Simulation summary

Cs4ZnSnBi2Te2 (Pccm), temperature: 300 by r²SCAN => largest principal value of the r2SCAN BTE lattice thermal conductivity tensor at 300 K 0.67 W/m·K, average lattice thermal conductivity κL at 300 K without isotope scattering (Boltzmann transport equation, r2SCAN) 0.40 W/m·K, four-phonon scattering fraction for heat-carrying modes at 300 K from the Boltzmann transport equation with r2SCAN 11.1 %, MFP below which phonons contribute 50% of κ_lat at 300 K (r²SCAN, BTE) 13.4 nm, r2SCAN phonon thermal conductivity in the a direction at 300 K from Boltzmann transport theory 0.30 W/m·K, phonon thermal conductivity along b at 300 K from r²SCAN Boltzmann transport calculations 0.22 W/m·K
Lu4ZrGe2O12 (C2/m), temperature: 300 by r²SCAN => largest principal value of the r2SCAN BTE lattice thermal conductivity tensor at 300 K 12.45 W/m·K, average lattice thermal conductivity κL at 300 K without isotope scattering (Boltzmann transport equation, r2SCAN) 11.52 W/m·K, four-phonon scattering fraction for heat-carrying modes at 300 K from the Boltzmann transport equation with r2SCAN 2.9 %, MFP below which phonons contribute 50% of κ_lat at 300 K (r²SCAN, BTE) 94.8 nm, r2SCAN phonon thermal conductivity in the a direction at 300 K from Boltzmann transport theory 11.27 W/m·K, phonon thermal conductivity along b at 300 K from r²SCAN Boltzmann transport calculations 12.45 W/m·K